First-principles data

Formula	Symmetry	Case	Method	Remark	Result
trigonal MgSr3Sb2O9	#164	electron transport	HSE06 + SOC	-	Seebeck coefficient α for a doping density of 1e+18/cm³ at 900 K -483 uV/K; Seebeck coefficient α for a doping density of 1e+19/cm³ at 900 K -288 uV/K; Seebeck coefficient α for a doping density of 1e+20/cm³ at 900 K -118 uV/K
monoclinic Ti4Bi2O11	#15	electron transport	r2SCAN + SOC	-	Seebeck coefficient α for a doping density of 1e+18/cm³ at 900 K -725 uV/K; Seebeck coefficient α for a doping density of 1e+19/cm³ at 900 K -527 uV/K; Seebeck coefficient α for a doping density of 1e+20/cm³ at 900 K -330 uV/K; Seebeck coefficient α for a doping density of 1e+21/cm³ at 900 K -139 uV/K
4H-SnSe2	#186	electron transport	HSE06 + SOC	-	Seebeck coefficient α for a doping density of 1e+18/cm³ at 900 K -559 uV/K; Seebeck coefficient α for a doping density of 1e+19/cm³ at 900 K -401 uV/K; Seebeck coefficient α for a doping density of 1e+20/cm³ at 900 K -213 uV/K; Seebeck coefficient α for a doping density of 1e+21/cm³ at 900 K -81 uV/K
Cs(NH3)NH2	Pnma	electrons	HSE06 + SOC	-	Seebeck coefficient α for a doping density of 1e+18/cm³ at 900 K -528 uV/K; Seebeck coefficient α for a doping density of 1e+19/cm³ at 900 K -332 uV/K; Seebeck coefficient α for a doping density of 1e+20/cm³ at 900 K -151 uV/K
TiPdSi	Pnma	electrons	HSE06 + SOC	-	Seebeck coefficient α for a doping density of 1e+18/cm³ at 900 K 21 uV/K; Seebeck coefficient α for a doping density of 1e+19/cm³ at 900 K 20 uV/K; Seebeck coefficient α for a doping density of 1e+20/cm³ at 900 K 12 uV/K; Seebeck coefficient α for a doping density of 1e+21/cm³ at 900 K -45 uV/K
monoclinic Ga7InN8	#8	electron transport	r2SCAN + SOC	-	Seebeck coefficient α for a doping density of 1e+18/cm³ at 900 K -411 uV/K; Seebeck coefficient α for a doping density of 1e+19/cm³ at 900 K -221 uV/K; Seebeck coefficient α for a doping density of 1e+20/cm³ at 900 K -79 uV/K
triclinic MgMoO4·H2O	#2	p-type conduction	r2SCAN + SOC	The holes are so heavy that they may hop rather than move in bands, which the calculation assumes	Seebeck coefficient α for a doping density of 1e+18/cm³ at 900 K 876 uV/K; Seebeck coefficient α for a doping density of 1e+19/cm³ at 900 K 678 uV/K; Seebeck coefficient α for a doping density of 1e+20/cm³ at 900 K 480 uV/K; Seebeck coefficient α for a doping density of 1e+21/cm³ at 900 K 281 uV/K
Li2ZnSn	Fm-3m	holes	HSE06 + SOC	-	Seebeck coefficient α for a doping density of 1e+18/cm³ at 900 K 5 uV/K; Seebeck coefficient α for a doping density of 1e+19/cm³ at 900 K 5 uV/K; Seebeck coefficient α for a doping density of 1e+20/cm³ at 900 K 5 uV/K; Seebeck coefficient α for a doping density of 1e+21/cm³ at 900 K 5 uV/K
tetragonal CdAg2GeTe4	#82	p-type conduction	HSE06 + SOC	-	Seebeck coefficient α for a doping density of 1e+18/cm³ at 900 K 218 uV/K; Seebeck coefficient α for a doping density of 1e+19/cm³ at 900 K 400 uV/K; Seebeck coefficient α for a doping density of 1e+20/cm³ at 900 K 223 uV/K; Seebeck coefficient α for a doping density of 1e+21/cm³ at 900 K 86 uV/K
cubic AlN	#216	p-type conduction	HSE06 + SOC	-	Seebeck coefficient α for a doping density of 1e+18/cm³ at 900 K 859 uV/K; Seebeck coefficient α for a doping density of 1e+19/cm³ at 900 K 661 uV/K; Seebeck coefficient α for a doping density of 1e+20/cm³ at 900 K 463 uV/K; Seebeck coefficient α for a doping density of 1e+21/cm³ at 900 K 267 uV/K
kesterite SnMgCu2Se4	-	p-type conduction	HSE06 + SOC	-	Seebeck coefficient α for a doping density of 1e+18/cm³ at 900 K 625 uV/K; Seebeck coefficient α for a doping density of 1e+19/cm³ at 900 K 517 uV/K; Seebeck coefficient α for a doping density of 1e+20/cm³ at 900 K 325 uV/K; Seebeck coefficient α for a doping density of 1e+21/cm³ at 900 K 155 uV/K
Ba2AgSbO6	I4/m	electrons	r2SCAN + SOC	The undoped crystal's own electrons and holes change the coefficient by 10 μV/K or more up to 10¹⁸ per cm³ at 600 K and up to 10¹⁹ at 900 K, and the second set's often at heavier doping and lower temperature too. Those values hang on the gap, and on giving electrons and holes the same relaxation time. r2SCAN usually makes a gap too narrow. HSE06 gives these bands a gap of 1.86 eV	Seebeck coefficient α for a doping density of 1e+18/cm³ at 900 K -240 uV/K; Seebeck coefficient α for a doping density of 1e+19/cm³ at 900 K -457 uV/K; Seebeck coefficient α for a doping density of 1e+20/cm³ at 900 K -437 uV/K; Seebeck coefficient α for a doping density of 1e+21/cm³ at 900 K -239 uV/K